Computed values

When Au1 Si3 Sr2 in Fmmm is calculated with Meep, on r²SCAN, the extinction ratio of the wire-grid polarizer at 365 nm is 30.1 dB and the wire-grid pass-axis transmission (365 nm) is 65 %.